Simulation summary

L21 InNi2Ti by HSE -> magnetic moment 0.2 Bohr magnetons per atom
Al2Fe3O12Si3 garnet by r2SCAN+D3 (remark: D3 may have made this false) -> magnetic moment 0.2 Bohr magnetons per atom
perovskite potassium copper fluoride [I4/mcm] by PBE+D3 (remark: in its own antiferromagnetic order) -> magnetic moment 0.0 Bohr magnetons per atom
molybdenum sesquisulfide [P21/m] by rev-vdW-DF2 -> magnetic moment 0.0 Bohr magnetons per atom
Cr2K3P3S12 [P21/c] by vdW-DF3-opt2 (remark: it relaxed far from the starting structure; in its own antiferromagnetic order) -> magnetic moment 0.0 Bohr magnetons per atom
chromium(II) chloride [Pnnm] by GGA-PBE (remark: in its own antiferromagnetic order) -> magnetic moment 0.0 Bohr magnetons per atom
orthorhombic iron diselenide by HSE06+D3 -> magnetic moment 0.0 Bohr magnetons per atom
Fe2(SeO3)3 [P63/m] by LAK (remark: in its own antiferromagnetic order) -> magnetic moment 0.0 Bohr magnetons per atom